{"compound": "TaWMo2", "space_group": "Fm-3m", "method": "GGA-PBE", "lowest optical phonon at the zone centre (negative if imaginary) [cm⁻¹]": 161.1}
{"compound": "Ta-Ga-Al compound TaGa2Al", "space_group": "#119", "method": "GGA-PBEsol", "lowest optical phonon at the zone centre (negative if imaginary) [cm⁻¹]": 102.2}
{"compound": "WIrO4 (tungsten iridium oxide)", "space_group": "#65", "method": "GGA-PBE", "lowest optical phonon at the zone centre (negative if imaginary) [cm⁻¹]": 109.9}
{"compound": "Ru-Co-Ni-Al compound RuCoNiAl", "space_group": "#216", "method": "PET-OMat-S (machine-learned potential)", "lowest optical phonon at the zone centre (negative if imaginary) [cm⁻¹]": 187.3}
{"compound": "CdHfAs2O8", "space_group": "I-4m2", "method": "MACE-MPA-0 (machine-learned potential)", "lowest optical phonon at the zone centre (negative if imaginary) [cm⁻¹]": 84.65}
{"compound": "TaNbP2 (tantalum niobium phosphide)", "space_group": "#44", "method": "PET-MAD-S 1.6 (machine-learned potential)", "lowest optical phonon at the zone centre (negative if imaginary) [cm⁻¹]": 148.4}
{"compound": "Na4SbVAs4", "space_group": "#23", "method": "GGA-PBE", "lowest optical phonon at the zone centre (negative if imaginary) [cm⁻¹]": 52.30}
{"compound": "PtNiGeSi", "space_group": "#99", "method": "GGA-PBE", "lowest optical phonon at the zone centre (negative if imaginary) [cm⁻¹]": 78.46}
{"compound": "Nb2AsP", "space_group": "Imm2", "method": "PET-OMat-S (machine-learned potential)", "lowest optical phonon at the zone centre (negative if imaginary) [cm⁻¹]": 154.1}
{"compound": "HfTaSe4 (hafnium tantalum selenide)", "space_group": "#12", "method": "PBE+D3(BJ)", "lowest optical phonon at the zone centre (negative if imaginary) [cm⁻¹]": 71.69}
{"compound": "Ir-Cu-Al compound IrCuAl4", "space_group": "#166", "method": "PET-OMAD-S (machine-learned potential)", "lowest optical phonon at the zone centre (negative if imaginary) [cm⁻¹]": 96.16}
{"compound": "Cr2CO", "space_group": "#187", "method": "GGA-PBE", "remark": "doubtful", "lowest optical phonon at the zone centre (negative if imaginary) [cm⁻¹]": 209.0}
{"compound": "Ag-Ni-Sn compound Ag2NiSn", "space_group": "#31", "method": "PET-OMat-S (machine-learned potential)", "lowest optical phonon at the zone centre (negative if imaginary) [cm⁻¹]": 56.88}
{"compound": "Fe2GaN (iron gallium nitride)", "space_group": "#4", "method": "PET-OMat-S (machine-learned potential)", "lowest optical phonon at the zone centre (negative if imaginary) [cm⁻¹]": 79.65}
{"compound": "Ga5P2As3", "space_group": "#44", "method": "MACE-MPA-0 (machine-learned potential)", "lowest optical phonon at the zone centre (negative if imaginary) [cm⁻¹]": 68.25}
{"compound": "TlBiSeTe", "space_group": "#160", "method": "PET-MAD-S 1.6 (machine-learned potential)", "lowest optical phonon at the zone centre (negative if imaginary) [cm⁻¹]": 39.76}
{"compound": "CsRbCu2O4", "space_group": "Amm2", "method": "SevenNet-0 (machine-learned potential)", "lowest optical phonon at the zone centre (negative if imaginary) [cm⁻¹]": 56.38}
{"compound": "MgSnAs2 (magnesium tin arsenide)", "space_group": "#160", "method": "GGA-PBEsol", "lowest optical phonon at the zone centre (negative if imaginary) [cm⁻¹]": 45.04}
{"compound": "Sc2AlIn3N6", "space_group": "C2/m", "method": "PET-MAD-S 1.6 (machine-learned potential)", "lowest optical phonon at the zone centre (negative if imaginary) [cm⁻¹]": 137.0}
{"compound": "CoCdAs (cobalt cadmium arsenide)", "space_group": "#129", "method": "MACE-MPA-0 (machine-learned potential)", "lowest optical phonon at the zone centre (negative if imaginary) [cm⁻¹]": 68.34}
{"compound": "Ti2WSi6 (titanium tungsten silicide)", "space_group": "#12", "method": "PET-MAD-S 1.6 (machine-learned potential)", "lowest optical phonon at the zone centre (negative if imaginary) [cm⁻¹]": 140.0}
{"compound": "Cd3ZnSe2Te2", "space_group": "Cm", "method": "GGA-PBE", "lowest optical phonon at the zone centre (negative if imaginary) [cm⁻¹]": 30.67}
{"compound": "Li4CdP2 (lithium cadmium phosphide)", "space_group": "#166", "method": "GGA-PBE", "lowest optical phonon at the zone centre (negative if imaginary) [cm⁻¹]": 56.19}
{"compound": "Ru-Rh-Co-Al compound RuRhCoAl3", "space_group": "#38", "method": "MACE-MPA-0 (machine-learned potential)", "lowest optical phonon at the zone centre (negative if imaginary) [cm⁻¹]": 140.7}